Relaxed structures from a DFT study of Sn on Ga's site near the interface of amorphous HfO2 on amorphous InGa3Zn2O8

They can include metastable forms and reference structures, such as a clean host or a free molecule. Learned potentials proposed many of the starting structures, and made any amorphous part.

A periodic cell (Ga29Hf40In10O160SnZn20, charge +1), relaxed in HSE06:
260
Lattice="11 0 0 0 11 0 0 0 25.96" pbc="T T T"
O 6.274 8.387 0.019
Ga 0.881 4.858 0.147
O 0.71 1.353 0.425
Sn 1.901 9.495 0.559
O 4.528 5.735 0.713
O 4.055 10.902 0.68
O 0.502 8.121 0.816
O 10.288 5.878 0.931
O 3.497 8.367 0.908
Zn 4.714 1.879 0.995
In 9.773 2.46 1.113
O 7.669 10.004 1.296
O 1.833 5.522 1.644
Zn 7.3 0.902 1.66
O 7.192 5.857 1.699
Zn 7.067 7.95 1.785
In 9.712 9.829 1.862
Zn 5.708 4.568 2.042
O 0.967 10.43 2.015
O 6.211 2.596 2.118
Ga 4.545 9.767 2.148
Ga 1.394 1.359 2.21
O 3.157 2.048 2.218
Ga 0.514 6.773 2.246
O 0.579 3.066 2.42
O 9.003 7.816 2.356
O 9.349 0.879 2.484
O 8.883 3.735 2.538
Ga 8.89 5.616 2.545
In 3.485 6.743 2.458
Zn 2.628 3.875 2.706
O 5.223 8.08 2.875
O 5.743 0.057 2.976
O 1.725 7.891 3.077
O 4.248 4.915 3.367
O 3.296 10.168 3.447
O 10.593 5.815 3.54
Zn 7.539 2.879 3.615
Zn 4.016 1 3.743
Ga 1.467 9.653 3.783
Ga 0.17 4.102 3.926
O 10.298 9.652 3.991
O 1.169 0.779 4.115
O 8.184 6.059 4.297
In 10.08 0.811 4.532
In 9.045 7.963 4.51
Ga 6.74 10.661 4.458
O 1.909 4.313 4.559
Ga 5.447 7.883 4.73
O 7.091 8.897 4.669
O 8.013 0.969 4.938
O 3.462 6.911 4.865
O 10.244 2.986 5.048
O 6.59 3.578 5.079
Ga 3.481 5.07 5.168
O 3.671 1.967 5.301
Ga 7.219 5.194 5.556
O 1.597 9.274 5.605
O 5.893 6.436 5.719
O 5.852 0.236 5.958
In 1.898 1.262 6.064
Ga 2.765 8.014 6.144
Zn 5.064 2.912 6.18
O 4.572 8.69 6.335
O 9.725 7.904 6.457
O 10.807 0.332 6.571
Zn 0.008 9.318 6.725
Ga 7.43 1.09 6.767
Ga 10.435 3.415 6.823
O 4.079 4.541 6.838
Ga 4.737 10.375 7.113
O 1.04 2.659 7.335
O 7.949 5.185 7.269
O 10.542 5.162 7.289
Zn 5.665 7.22 7.428
O 3.022 10.992 7.389
O 6.319 2.321 7.569
O 9.083 2.333 7.576
Ga 9.121 6.617 7.628
O 2.055 7.42 7.719
O 8.308 10.76 7.773
Ga 9.901 0.66 8.203
O 7.41 7.648 8.223
Zn 0.924 5.897 8.296
O 5.79 10.404 8.593
In 7.683 3.611 8.682
O 0.417 9.804 8.673
Ga 4.207 4.673 8.783
O 4.548 6.659 8.896
Ga 7.45 9.415 8.851
Ga 2.206 10.338 8.916
Zn 1.779 2.667 9.038
Zn 5.474 1.539 9.185
O 3.774 2.878 9.151
O 10.201 6.901 9.217
Ga 2.856 7.391 9.459
O 6.014 4.641 9.562
O 2.376 5.463 9.604
O 3.468 9.178 9.582
O 1.957 0.784 9.975
O 9.904 0.997 10.031
Ga 10.725 8.695 10.023
O 7.178 2.061 10.092
O 8.947 9.328 10.12
In 6.324 6.642 10.202
O 8.866 4.167 10.44
O 6.426 8.836 10.473
O 1.345 7.834 10.604
Ga 9.556 5.872 10.684
Ga 4.868 9.884 10.684
O 4.831 0.702 10.77
O 1.119 3.152 10.769
Ga 8.31 0.946 11.013
Zn 0.485 0.456 11.136
In 3.324 1.996 11.21
O 8.148 6.865 11.169
Ga 1.845 4.806 11.414
Zn 7.253 3.486 11.565
O 3.537 4.017 11.695
O 10.976 5.331 11.694
Ga 7.953 8.818 11.673
O 0.092 9.605 11.847
O 5.087 6.674 11.872
In 10.289 3.152 12.04
O 7.699 10.695 12.204
O 4.527 9.373 12.392
O 8.375 2.11 12.499
Ga 4.728 5.058 12.528
Ga 1.142 8.041 12.493
O -0.001 1.297 12.823
O 2.113 6.325 12.822
O 2.827 0.956 12.928
O 6.231 4.123 12.976
Zn 5.701 8.058 13.189
O 1.283 3.728 13.341
O 10.6 7.415 13.408
O 7.604 8.254 13.361
Zn 10.392 10.419 13.465
Zn 3.457 10.227 13.626
O 9.714 4.207 13.814
Hf 0.258 5.529 13.871
Hf 7.428 0.807 14.086
Hf 1.576 1.949 14.102
O 2.114 8.621 14.056
O 4.304 5.245 14.372
Zn 8.927 7.472 14.519
O 5.745 2.028 14.71
Hf 3.187 6.928 14.704
O 8.934 10.684 14.729
Hf 5.744 4.019 15.039
O 4.928 7.94 14.968
O 0.535 10.788 15.059
O 8.49 2.136 15.335
O 6.132 10.62 15.264
O 1.669 5.684 15.364
O 3.047 2.449 15.495
O 3.303 10.586 15.526
O 7.333 5.058 15.598
O 10.086 5.95 15.617
O 0.427 2.183 15.768
Hf 9.14 4.092 15.806
Hf 9.954 0.848 16.104
Hf 4.612 0.986 16.103
Hf 1.582 9.458 16.146
O 7.963 7.888 16.151
Hf 6.176 8.86 16.413
O 2.715 7.68 16.595
O 0.005 8.111 16.708
O 5.419 3.958 17.029
Hf 1.841 2.99 17.147
O 10.965 4.115 17.055
Hf 0.685 6.202 17.07
O 10.111 10.384 17.503
O 5.958 1.214 17.604
O 5.494 7.192 17.551
O 8.453 4.276 17.724
Hf 9.142 8.493 17.73
Hf 6.856 5.623 17.795
O 9.538 1.833 17.884
O 3.507 1.872 17.877
O 4.95 9.717 17.909
O 7.495 9.693 17.888
O 2.162 10.083 17.896
O 2.184 4.83 18.007
Hf 3.696 8.084 18.419
O 1.067 1.784 18.569
O 8.252 6.846 18.68
Hf 5.286 2.843 18.783
Hf 10.066 3.647 18.895
O 10.767 5.762 18.912
O 1.669 7.512 18.983
Hf 6.399 10.927 19.184
Hf 10.065 0.416 19.252
Hf 2.674 0.5 19.3
O 6.087 4.763 19.417
O 10.142 8.431 19.539
O 3.845 6.459 19.665
O 6.91 2.102 19.802
Hf 1.789 5.621 19.907
O 4.631 0.943 19.974
O 3.272 9.415 20.085
O 8.346 10.805 20.106
O 0.775 10.784 20.173
O 0.74 3.9 20.324
O 8.878 4.525 20.282
O 4.182 3.452 20.407
Hf 9.469 6.507 20.43
O 9.875 2.079 20.453
Hf 0.974 8.767 20.484
O 6.127 9.723 20.89
O 2.379 1.58 21.139
Hf 4.749 5.329 21.154
Hf 7.609 3.265 21.27
O 0.413 6.801 21.267
O 8.058 7.682 21.323
Hf 0.579 2.283 21.506
O 2.665 5.6 21.736
Hf 4.369 9.033 21.844
Hf 8.061 9.627 21.779
Hf 4.233 2.026 21.945
O 10.23 9.476 21.915
O 6.644 4.915 21.965
O 5.279 7.179 22.023
O 2.287 8.443 22.131
O 6.238 2.145 22.527
O 9.14 5.727 22.509
O 4.296 10.967 22.493
O 8.712 2.795 22.916
O 4.257 3.973 22.872
Hf 7.238 6.677 22.935
Hf 1.638 6.774 23.049
O 0.513 3.458 23.119
O 0.383 0.952 23.228
O 7.104 8.73 23.452
O 8.618 10.746 23.481
Hf 10.615 10.165 23.695
Hf 9.708 4.332 23.813
O 3.195 1.732 23.986
O 0.357 8.242 23.979
O 4.226 8.946 24.033
Hf 7.131 2.246 24.411
O 5.803 5.942 24.45
O 3.104 6.348 24.395
O 0.305 5.801 24.49
Hf 4.027 10.917 24.484
Hf 1.295 2.148 24.661
O 8.424 6.747 24.747
O 6.068 0.325 24.796
Hf 4.142 4.464 24.753
O 1.902 10.418 24.823
O 8.036 3.999 24.977
Hf 7.497 9.907 25.127
Hf 4.659 7.426 25.303
O 5.412 2.992 25.413
Hf 10.188 7.369 25.368
O 10.69 3.49 25.523
O 2.334 3.814 25.452
O 9.591 9.438 25.499
Zn 7.249 5.534 25.791
O 8.257 1.377 25.884

A periodic cell (Ga29Hf40In10O160SnZn20, net moment 1 μB), relaxed in HSE06:
260
Lattice="11 0 0 0 11 0 0 0 25.96" pbc="T T T"
Ga 0.883 4.837 0.128
Sn 1.675 9.324 0.301
O 0.601 1.368 0.424
O 4.348 10.954 0.645
O 4.511 5.744 0.677
O 3.369 8.387 0.778
O 10.296 5.856 0.888
Zn 4.811 1.875 1.027
In 9.782 2.461 1.111
O 0.148 8.228 1.071
O 7.731 9.964 1.238
O 1.811 5.549 1.594
Zn 7.352 0.857 1.685
O 7.155 5.802 1.696
Zn 7.008 7.922 1.769
In 9.712 9.749 1.927
O 1.132 10.393 1.926
O 6.262 2.606 2.136
Zn 5.71 4.533 2.1
Ga 4.549 9.806 2.106
Ga 1.417 1.301 2.159
O 3.175 2.021 2.176
Ga 0.505 6.752 2.298
O 0.623 3.051 2.406
In 3.482 6.736 2.39
O 8.861 7.721 2.422
O 9.353 0.849 2.474
O 8.925 3.738 2.565
Ga 8.832 5.627 2.606
Zn 2.615 3.835 2.714
O 5.188 8.081 2.809
O 5.803 0.063 2.971
O 1.772 7.854 3.058
O 4.218 4.914 3.345
O 10.572 5.793 3.539
O 3.393 10.155 3.495
Zn 7.587 2.84 3.65
Zn 4.057 1.015 3.729
Ga 1.57 9.646 3.709
Ga 0.143 4.068 3.903
O 10.244 9.607 3.993
O 1.172 0.722 4.068
O 8.188 6 4.37
In 10.081 0.764 4.519
O 1.884 4.334 4.545
Ga 6.726 10.656 4.488
In 8.955 7.953 4.558
Ga 5.364 7.869 4.707
O 7.013 8.878 4.695
O 8.014 0.965 4.949
O 3.468 6.918 4.871
O 10.247 2.948 5.043
O 6.568 3.551 5.078
Ga 3.462 5.069 5.162
O 3.648 1.984 5.273
Ga 7.168 5.164 5.594
O 1.585 9.26 5.553
O 5.869 6.435 5.712
O 5.842 0.254 5.983
In 1.883 1.243 6.033
Ga 2.743 8.017 6.147
Zn 5.045 2.891 6.184
O 4.544 8.69 6.357
O 9.697 7.901 6.484
O 10.801 0.317 6.563
Zn 0.001 9.31 6.683
Ga 7.441 1.108 6.777
Ga 10.428 3.391 6.816
O 4.064 4.533 6.838
Ga 4.724 10.376 7.119
O 1.04 2.649 7.325
O 10.51 5.141 7.298
O 7.904 5.181 7.306
Zn 5.643 7.236 7.415
O 3.004 10.991 7.388
O 6.306 2.324 7.585
O 9.075 2.314 7.586
Ga 9.103 6.597 7.636
O 2.023 7.422 7.722
O 8.292 10.757 7.796
Ga 9.907 0.629 8.212
O 7.381 7.641 8.25
Zn 0.908 5.882 8.281
O 5.763 10.395 8.617
In 7.677 3.6 8.697
O 0.389 9.811 8.67
Ga 4.205 4.664 8.778
O 4.533 6.648 8.895
Ga 7.433 9.413 8.861
Ga 2.186 10.337 8.909
Zn 1.763 2.653 9.032
Zn 5.465 1.522 9.188
O 3.76 2.872 9.162
O 10.186 6.889 9.226
Ga 2.839 7.385 9.455
O 6 4.625 9.604
O 2.355 5.462 9.608
O 3.442 9.174 9.592
O 1.949 0.775 9.988
O 9.895 0.996 10.049
Ga 10.711 8.683 10.012
O 7.166 2.05 10.105
O 8.937 9.32 10.137
In 6.317 6.642 10.189
O 8.863 4.154 10.469
O 6.414 8.833 10.495
O 1.326 7.833 10.611
Ga 9.544 5.867 10.691
Ga 4.851 9.882 10.681
O 4.832 0.701 10.792
O 1.108 3.147 10.775
Ga 8.297 0.932 11.018
Zn 0.474 0.452 11.146
In 3.319 1.996 11.202
O 8.135 6.854 11.191
Ga 1.834 4.808 11.402
Zn 7.227 3.476 11.563
O 3.522 4.017 11.709
O 10.97 5.333 11.705
Ga 7.942 8.804 11.683
O 5.086 6.673 11.875
O 0.089 9.609 11.864
In 10.27 3.145 12.026
O 7.688 10.686 12.219
O 4.5 9.369 12.395
O 8.355 2.099 12.511
Ga 4.725 5.056 12.522
Ga 1.132 8.047 12.496
O 0.001 1.305 12.845
O 2.105 6.337 12.83
O 2.835 0.971 12.944
O 6.222 4.117 12.989
Zn 5.684 8.061 13.184
O 1.293 3.747 13.349
O 10.593 7.419 13.426
O 7.587 8.254 13.377
Zn 10.381 10.415 13.469
Zn 3.438 10.23 13.631
O 9.72 4.193 13.821
Hf 0.252 5.531 13.87
Hf 7.422 0.806 14.078
Hf 1.583 1.976 14.094
O 2.104 8.623 14.071
O 4.298 5.246 14.373
Zn 8.922 7.481 14.521
O 5.741 2.025 14.714
Hf 3.18 6.927 14.7
O 8.916 10.678 14.732
Hf 5.728 4.015 15.04
O 4.923 7.939 14.975
O 0.504 10.744 15.078
O 8.492 2.132 15.334
O 6.117 10.615 15.27
O 1.665 5.688 15.364
O 3.056 2.462 15.507
O 3.284 10.589 15.539
O 7.324 5.048 15.608
O 10.082 5.942 15.625
O 0.45 2.149 15.777
Hf 9.133 4.085 15.803
Hf 9.95 0.835 16.096
Hf 4.609 0.978 16.102
O 7.966 7.888 16.16
Hf 1.578 9.446 16.158
Hf 6.173 8.855 16.413
O 2.717 7.671 16.604
O 0.002 8.097 16.735
O 5.414 3.95 17.038
O 10.968 4.098 17.049
Hf 0.682 6.186 17.07
Hf 1.842 2.965 17.155
O 10.098 10.377 17.505
O 5.955 1.203 17.6
O 5.5 7.182 17.556
O 8.456 4.272 17.728
Hf 9.14 8.484 17.744
Hf 6.861 5.612 17.799
O 9.546 1.838 17.869
O 3.499 1.85 17.887
O 4.946 9.705 17.914
O 7.491 9.686 17.898
O 2.142 10.064 17.923
O 2.183 4.811 18.005
Hf 3.702 8.069 18.425
O 1.061 1.745 18.584
O 8.261 6.833 18.681
Hf 5.283 2.83 18.785
Hf 10.069 3.65 18.895
O 10.776 5.753 18.918
O 1.678 7.495 18.997
Hf 10.09 0.43 19.235
Hf 6.416 10.932 19.187
Hf 2.683 0.48 19.318
O 6.111 4.735 19.425
O 10.14 8.427 19.565
O 3.855 6.435 19.655
O 6.925 2.079 19.779
Hf 1.804 5.605 19.908
O 4.642 0.934 19.967
O 3.276 9.403 20.102
O 8.39 10.783 20.115
O 0.75 10.769 20.229
O 0.757 3.887 20.317
O 8.894 4.529 20.29
O 9.878 2.087 20.437
O 4.176 3.455 20.401
Hf 9.48 6.502 20.451
Hf 0.979 8.747 20.494
O 6.143 9.728 20.894
O 2.39 1.566 21.136
Hf 7.611 3.257 21.248
Hf 4.769 5.327 21.163
O 0.435 6.775 21.281
O 8.031 7.652 21.301
Hf 0.59 2.268 21.5
O 2.683 5.615 21.744
Hf 8.058 9.59 21.764
Hf 4.376 9.057 21.866
Hf 4.243 2.037 21.961
O 6.665 4.921 21.954
O 5.266 7.185 22.029
O 10.305 9.244 22.045
O 2.265 8.464 22.154
O 6.251 2.171 22.491
O 9.151 5.75 22.521
O 4.318 10.984 22.492
O 8.739 2.786 22.872
O 4.288 4.003 22.859
Hf 7.239 6.662 22.951
O 0.564 3.435 23.108
Hf 1.694 6.774 23.055
O 0.353 0.948 23.209
O 7.095 8.725 23.422
O 8.653 10.751 23.399
Hf 10.615 10.169 23.698
Hf 9.745 4.304 23.774
O 3.269 1.792 23.953
O 4.193 8.978 24.032
Hf 7.163 2.24 24.388
O 0.281 5.863 24.414
O 5.815 5.938 24.444
O 3.129 6.311 24.365
O 0.755 8.405 24.467
Hf 4.087 10.96 24.516
O 6.157 0.338 24.671
Hf 1.334 2.075 24.673
Hf 4.16 4.435 24.76
O 8.408 6.776 24.765
O 8.071 4.014 24.926
O 2.006 10.724 24.918
Hf 7.511 9.889 25.098
Hf 4.644 7.431 25.29
O 9.558 9.375 25.344
O 5.467 2.995 25.395
O 2.333 3.792 25.438
Hf 10.17 7.319 25.415
O 10.703 3.501 25.483
Zn 7.248 5.497 25.792
O 8.27 1.392 25.874
O 6.25 8.4 25.951

A periodic cell (Ga29Hf40In10O160SnZn20, net moment 1 μB), relaxed in HSE06:
260
Lattice="11 0 0 0 11 0 0 0 25.96" pbc="T T T"
Ga 0.882 4.832 0.123
Sn 1.778 9.353 0.387
O 0.614 1.362 0.471
O 4.525 5.704 0.682
O 4.333 10.979 0.664
O 10.313 5.862 0.891
O 3.623 8.416 0.943
Zn 4.803 1.883 1.01
In 9.794 2.455 1.121
O 0.05 8.278 1.078
O 7.74 9.959 1.24
O 1.827 5.552 1.6
Zn 7.348 0.848 1.677
O 7.171 5.778 1.696
Zn 7.01 7.894 1.774
In 9.702 9.743 1.956
O 1.157 10.414 2.016
Zn 5.694 4.531 2.053
Ga 4.579 9.766 2.102
Ga 1.431 1.315 2.191
O 3.188 2.034 2.209
O 6.245 2.602 2.159
Ga 0.5 6.77 2.255
O 0.631 3.054 2.434
In 3.516 6.735 2.402
O 9.354 0.852 2.494
O 8.832 7.709 2.475
O 8.951 3.743 2.586
Ga 8.853 5.639 2.601
Zn 2.602 3.859 2.702
O 5.265 8.042 2.896
O 5.843 0.038 2.974
O 1.787 7.872 3.01
O 4.223 4.906 3.36
O 10.595 5.817 3.541
O 3.463 10.147 3.536
Zn 7.579 2.876 3.631
Zn 4.103 1.023 3.717
Ga 1.654 9.646 3.718
Ga 0.137 4.086 3.908
O 10.159 9.628 4.046
O 1.183 0.736 4.122
O 8.211 5.973 4.396
In 10.085 0.766 4.528
Ga 6.745 10.64 4.502
O 1.881 4.314 4.571
In 8.946 7.938 4.585
Ga 5.398 7.855 4.748
O 7.029 8.88 4.81
O 3.463 6.903 4.885
O 8.023 0.95 4.974
O 10.252 2.952 5.052
O 6.601 3.527 5.112
Ga 3.458 5.057 5.162
O 3.679 1.979 5.274
O 1.581 9.229 5.543
Ga 7.182 5.151 5.612
O 5.872 6.408 5.744
O 5.836 0.255 5.982
In 1.905 1.279 6.032
Zn 5.058 2.892 6.192
Ga 2.744 7.998 6.155
O 4.542 8.673 6.379
O 9.71 7.886 6.503
O 10.805 0.318 6.581
Zn 10.993 9.317 6.66
Ga 7.433 1.101 6.779
Ga 10.429 3.387 6.82
O 4.061 4.523 6.842
Ga 4.723 10.37 7.113
O 1.045 2.651 7.33
O 10.515 5.13 7.316
O 7.918 5.172 7.326
Zn 5.645 7.226 7.435
O 2.999 10.984 7.371
O 6.31 2.316 7.597
O 9.078 2.313 7.592
Ga 9.109 6.59 7.651
O 2.025 7.409 7.728
O 8.285 10.754 7.799
Ga 9.899 0.624 8.209
Zn 0.909 5.876 8.296
O 7.385 7.634 8.251
O 5.759 10.387 8.613
In 7.681 3.589 8.708
O 0.394 9.789 8.663
Ga 4.202 4.658 8.78
O 4.53 6.641 8.905
Ga 7.432 9.405 8.86
Ga 2.182 10.327 8.894
Zn 1.768 2.65 9.035
Zn 5.465 1.523 9.197
O 3.762 2.866 9.16
O 10.188 6.88 9.237
Ga 2.839 7.378 9.46
O 6 4.622 9.587
O 2.358 5.45 9.609
O 3.442 9.169 9.576
O 1.945 0.767 9.968
O 9.898 0.979 10.038
Ga 10.714 8.677 10.014
O 7.17 2.042 10.111
O 8.937 9.309 10.129
In 6.315 6.631 10.198
O 8.863 4.147 10.466
O 6.414 8.827 10.487
O 1.331 7.822 10.609
Ga 9.546 5.857 10.703
Ga 4.85 9.876 10.669
O 4.819 0.695 10.785
O 1.118 3.135 10.773
Ga 8.309 0.928 11.022
Zn 0.481 0.437 11.137
In 3.305 1.988 11.209
O 8.134 6.846 11.183
Ga 1.837 4.795 11.411
Zn 7.241 3.468 11.577
O 3.525 4.006 11.707
O 10.973 5.314 11.701
Ga 7.944 8.801 11.68
O 5.077 6.664 11.87
O 0.082 9.593 11.853
In 10.281 3.14 12.046
O 7.695 10.678 12.212
O 4.503 9.358 12.379
O 8.364 2.093 12.51
Ga 4.72 5.05 12.53
Ga 1.128 8.029 12.495
O 10.985 1.284 12.82
O 2.104 6.314 12.825
O 2.808 0.94 12.923
O 6.224 4.119 12.98
Zn 5.686 8.053 13.18
O 1.27 3.71 13.348
O 10.586 7.395 13.404
O 7.59 8.241 13.368
Zn 10.38 10.409 13.466
Zn 3.443 10.213 13.621
O 9.704 4.197 13.817
Hf 0.254 5.514 13.877
Hf 7.417 0.8 14.088
Hf 1.561 1.927 14.106
O 2.098 8.611 14.056
O 4.3 5.24 14.376
Zn 8.915 7.449 14.52
O 5.731 2.023 14.709
Hf 3.178 6.922 14.705
O 8.925 10.677 14.731
Hf 5.742 4.014 15.043
O 4.919 7.935 14.961
O 0.535 10.796 15.054
O 8.474 2.128 15.336
O 6.118 10.613 15.254
O 1.665 5.677 15.368
O 3.03 2.433 15.494
O 3.291 10.576 15.521
O 7.336 5.048 15.597
O 10.083 5.939 15.619
O 0.404 2.192 15.764
Hf 9.142 4.078 15.815
Hf 9.945 0.846 16.101
Hf 4.6 0.976 16.103
O 7.957 7.878 16.148
Hf 1.571 9.456 16.152
Hf 6.17 8.854 16.407
O 2.711 7.682 16.593
O 10.998 8.106 16.702
O 5.407 3.959 17.025
Hf 1.834 2.985 17.148
O 10.967 4.116 17.061
Hf 0.685 6.199 17.079
O 5.492 7.194 17.548
O 10.114 10.384 17.495
O 5.955 1.22 17.587
O 8.452 4.276 17.725
Hf 9.136 8.492 17.728
Hf 6.861 5.624 17.795
O 9.536 1.84 17.871
O 3.499 1.867 17.874
O 4.94 9.724 17.887
O 7.488 9.694 17.87
O 2.145 10.083 17.9
O 2.185 4.824 18.004
Hf 3.695 8.084 18.423
O 1.06 1.77 18.561
O 8.254 6.844 18.67
Hf 5.279 2.846 18.784
Hf 10.07 3.653 18.904
O 10.77 5.761 18.916
O 1.669 7.505 18.975
Hf 10.073 0.428 19.241
Hf 6.399 10.94 19.17
Hf 2.679 0.498 19.31
O 6.094 4.758 19.41
O 10.144 8.424 19.525
O 3.845 6.457 19.654
O 6.915 2.101 19.78
Hf 1.795 5.616 19.914
O 4.637 0.948 19.955
O 3.272 9.422 20.08
O 8.354 10.798 20.081
O 0.763 10.781 20.19
O 0.747 3.897 20.318
O 8.886 4.535 20.282
O 9.881 2.085 20.437
O 4.173 3.466 20.399
Hf 9.472 6.51 20.446
Hf 0.972 8.761 20.477
O 6.113 9.725 20.859
O 2.386 1.576 21.131
Hf 4.755 5.343 21.165
Hf 7.608 3.265 21.258
O 0.423 6.803 21.271
O 8.026 7.657 21.294
Hf 0.587 2.275 21.514
O 2.669 5.621 21.737
Hf 8.028 9.607 21.742
O 6.66 4.931 21.944
Hf 4.359 9.059 21.866
O 10.221 9.37 21.914
Hf 4.239 2.052 21.963
O 5.255 7.192 22.032
O 2.283 8.464 22.123
O 6.247 2.181 22.498
O 9.16 5.746 22.514
O 4.315 10.989 22.493
O 8.741 2.791 22.875
O 4.287 4.022 22.854
Hf 7.241 6.665 22.946
O 0.569 3.434 23.117
Hf 1.66 6.791 23.065
O 0.336 0.951 23.205
O 7.077 8.723 23.408
O 8.59 10.774 23.38
Hf 10.561 10.163 23.642
Hf 9.755 4.309 23.787
O 3.285 1.824 23.944
O 0.504 8.318 24.125
O 4.194 8.988 24.058
Hf 7.169 2.239 24.391
O 5.815 5.944 24.444
O 3.113 6.335 24.392
O 0.306 5.82 24.453
Hf 4.073 10.978 24.516
O 6.149 0.35 24.698
Hf 1.337 2.035 24.688
Hf 4.143 4.434 24.762
O 8.419 6.765 24.752
O 8.071 4.014 24.925
O 1.995 10.793 24.896
Hf 7.498 9.878 25.087
Hf 4.657 7.436 25.296
O 9.526 9.395 25.303
O 5.468 3.009 25.405
Hf 10.172 7.363 25.372
O 10.702 3.472 25.491
O 2.336 3.767 25.463
Zn 7.255 5.504 25.784
O 8.265 1.417 25.905
O 6.302 8.358 25.945
